Computed values

Formula & Space group & Method & Result \\
\hline
triclinic CrV3Se6 & P-1, No. 2 & r²SCAN & bulk modulus B 62 GPa \\
hexagonal SrSb & P-62m, No. 189 & r2SCAN+rVV10 & interband absorption onset energy 1.29 eV; solar absorptivity of the opaque material 64 %; fraction of daylight transmitted by a 10-nm-thick film 46 %; spectral width of the indefinite-permittivity range 0.00 eV; mean imaginary part of the interband dielectric function from 800 to 2500 nm 1.8 \\
cubic LaY7 & Fm-3m, No. 225 & r²SCAN & net magnetic moment μ 0.0 μB per atom \\
monoclinic K3FeSe3 & P21/c, No. 14 & HSE & calculated E_g 2.4 eV \\
SrLa2Co & R-3m & r²SCAN & NN La–Co separation 2.78 angstrom; nearest-neighbour spacing d(Sr–Sr) 4.11 angstrom \\
tetragonal La2MnPt4Ga3 & P-4m2, No. 115 & r²SCAN & formation energy -1.0 eV/atom \\
tetragonal Y2Cu3Sn6 & I4mm, No. 107 & r²SCAN & real part of the relative permittivity at 633 nm -7.2; ε_2 at 633 nm 21 \\
triclinic C12H11CdCl2N5O3 & P-1, No. 2 & r2SCAN+rVV10 & energy spacing of the two uppermost valence bands 0.06 eV \\